{"compound": "a-In–Ga–Zn–O with cation ratio In:Ga:Zn = 5:1:3", "system": "O atom (neighbours Zn at 2.01 Å (which has 4 O), In at 2.13 Å (5 O), In at 2.15 Å (5 O), Zn at 2.16 Å (4 O); 2.31 Å from the defect) at an O vacancy (charge +2; the missing O was bonded to 2 In, 1 Ga and 1 Zn; nearest metals In at 2.3 Å, In at 2.3 Å, Zn at 2.5 Å, Ga at 2.9 Å and In at 3.3 Å), broadening of 1 eV, energy axis shifted so the ZnO peak matches experiment", "method": "LAK with a full core hole on r2SCAN geometries", "remark": "not checked against measurements; a learned potential made the glass; the structure isn't a minimum in HSE06; includes a lasting rearrangement of the glass", "peak cross-section of the O K-edge absorption (1st of 2 peaks) [Mb]": 0.85, "peak cross-section of the O K-edge absorption (2nd of 2 peaks) [Mb]": 0.65}
{"compound": "amorphous In-Ga oxide (In:Ga = 3:1)", "system": "O atom (neighbours In at 1.99 Å (which has 5 O), In at 2.06 Å (5 O), In at 2.17 Å (6 O)), defect-free, quenched sample 4, 1 eV broadening, energy scale calibrated to ZnO's measured peak", "method": "r2SCAN with a full core hole", "remark": "not checked against measurements; a learned potential made the glass", "peak cross-section of the O K-edge absorption (1st of 2 peaks) [Mb]": 0.90, "peak cross-section of the O K-edge absorption (2nd of 2 peaks) [Mb]": 0.87}
{"compound": "amorphous InGaZnO4", "system": "O atom (of a hydroxyl; neighbours Ga at 2.02 Å (which has 5 O), In at 2.28 Å (6 O), In at 2.33 Å (5 O); H at 0.983 Å; 0.98 Å from the defect) at interstitial H (charge +1; as a hydroxyl; nearest metals In at 2.5 Å, In at 2.7 Å, In at 2.7 Å, Ga at 2.7 Å and Ga at 2.8 Å), 1 eV broadening, energy scale calibrated to ZnO's measured peak", "method": "r2SCAN with a full core hole", "remark": "not checked against measurements; a learned potential made the glass", "peak cross-section of the O K-edge absorption (1st of 4 peaks) [Mb]": 1.18, "peak cross-section of the O K-edge absorption (2nd of 4 peaks) [Mb]": 0.98, "peak cross-section of the O K-edge absorption (3rd of 4 peaks) [Mb]": 1.01, "peak cross-section of the O K-edge absorption (4th of 4 peaks) [Mb]": 0.54}
{"compound": "a-In–Ga–Zn–O with cation ratio In:Ga:Zn = 3:1:1", "system": "O atom (neighbours In at 2.11 Å (which has 5 O), In at 2.14 Å (6 O), In at 2.18 Å (6 O), In at 2.31 Å (4 O); 2.59 Å from the defect) at an O vacancy (charge 0; the missing O was bonded to 4 In; nearest metals In at 1.9 Å, In at 2.0 Å, In at 2.6 Å, In at 2.6 Å and In at 3.6 Å), broadening of 1 eV, energy axis shifted so the ZnO peak matches experiment", "method": "r2SCAN with half a core hole", "remark": "not checked against measurements; a learned potential made the glass", "peak cross-section of the O K-edge absorption (1st of 4 peaks) [Mb]": 1.12, "peak cross-section of the O K-edge absorption (2nd of 4 peaks) [Mb]": 0.79, "peak cross-section of the O K-edge absorption (3rd of 4 peaks) [Mb]": 0.84, "peak cross-section of the O K-edge absorption (4th of 4 peaks) [Mb]": 0.74}